Simulation summary

DFT (r2SCAN) run on P at the Σ5(001) twist GB in fcc Cu, dopant on Cu site, 1.56 dopant atoms/nm² (remark: the solute changed the boundary's structure) finished: minimum P-Cu distance = 2.28 angstrom, phosphorus solute charge by Bader partitioning = -0.58 e, expansion normal to the boundary relative to the clean boundary = 0.02 angstrom